DFT results

PdO2 (space group P42/mnm); r2SCAN; computed electronic band gap 0.0 eV
SnGe2Si5 (space group P3m1); GFN1-xTB (tight binding); electronic DOS in a window of about ±0.2 eV centered on the Fermi energy 0.102 states/eV per atom
Re2MoO9 (space group P4/mmm), -3% uniaxial strain along [110]; r2SCAN; electronic DOS in a window of about ±0.4 eV centered on the Fermi energy 0.162 states/eV per atom; strain energy per atom 9.262 meV/atom; uniaxial stress σ (positive in tension) -7.100 GPa
InGaN2 (space group P3m1), -2% biaxial strain in the (0001) plane; PBEsol; lowest zone-centre optic mode frequency (negative when imaginary) 100.6 cm-1
CsCl-type MgLa; PBEsol; ρ<sub>calc</sub> 4.539 g/cm³; average nearest-neighbor distance ⟨d<sub>NN</sub>⟩ 3.385 Å; lattice parameter along the a axis 3.908 Å; mean distance between the lanthanum site and the 8 closest atoms 3.385 Å [expt.: a = 3.963 Å (CsCl type)]
PbZnSSe (space group Amm2); rev-vdW-DF2; ΔH<sub>f</sub> -0.4 eV per atom
SrCaPt10 (space group P6/mmm), on the lattice of BaSrPt10; PBE; electronic DOS in a window of about ±0.4 eV centered on the Fermi energy 0.757 states/eV per atom
ilmenite NaNbO<sub>3</sub>; WC; computed electronic band gap 4.0 eV [expt.: NaNbO3 (Pbcm): band gap = 3.48 eV]
Cs2AgInCl6 double perovskite (space group Fm-3m); r²SCAN+D3(BJ)+SOC (remark: doubtful); hole effective mass (harmonic mean over directions) 0.706 m0
PbSi<sub>3</sub>C<sub>4</sub> (space group P3m1); PBEsol; volume 12 Å^3/atom
GaInO<sub>3</sub> (space group R32), -1.5% strain applied along the [0001] axis; HSE06@PBE; computed min. direct gap 3.455 eV [expt.: unstrained GaInO3 (β-Ga2O3 type, C2/m): band gap = 3.3 eV (approximate)]
ScGa<sub>2</sub>AlN<sub>4</sub> (space group Pm), +2% strain applied along the [010] axis; GW (G0W0 from PBE); computed electronic band gap 3.6 eV
WMo<sub>3</sub>S<sub>8</sub>, sheet, uniaxially strained by +1.5% along a shortest lattice vector; r2SCAN; ionization energy 6.0 eV
AlB<sub>5</sub>N<sub>6</sub> (space group R32), -1.6% strain applied along the [11-20] axis; PBE+D3(BJ); volume 9 Å^3/atom
PtAuSn<sub>8</sub> (space group C222), +1.2% biaxial strain parallel to (010); PBE (remark: doubtful); electronic DOS in a window of about ±0.2 eV centered on the Fermi energy 0.446 states/eV per atom
W<sub>2</sub>SSe<sub>3</sub> (space group Pmn2<sub>1</sub>), +3.6% [100]/[010] shear strain; GFN1-xTB (tight binding); strain energy per atom 1.170 meV/atom; τ<sub>shear</sub> 0.537 GPa